At the DFT-r2SCAN level, Ta7Ir in Pm-3 shows a density of states within about 0.2 eV of the Fermi energy of 0.794 states/eV per atom, a modulus of rigidity (Hill average) of 98.17 GPa, a polycrystalline Young's modulus (Hill) of 257.8 GPa, a single-crystal elastic constant C11 of 394.5 GPa, a single-crystal elastic constant C12 of 147.8 GPa and a single-crystal elastic constant C44 of 84.22 GPa.
At the DFT-r2SCAN level, LaPd4Al3 in C2/m (-2% biaxial strain in the (0001) plane) shows a density of states within about 0.2 eV of the Fermi energy of 0.443 states/eV per atom, an E_strain of 9.604 meV atom⁻¹ and an average in-plane normal stress (+ tensile, − compressive) of -4.500 GPa.
At the optB88-vdW level, orthorhombic RbAsH6 in Pmmm (pressure: 2.5 GPa) shows a density of states within about 0.2 eV of the Fermi energy of 0.086 states/eV per atom.
At the WC level, monoclinic Nb5Pt in C2/m shows a density of states within about 0.2 eV of the Fermi energy of 0.814 states/eV per atom.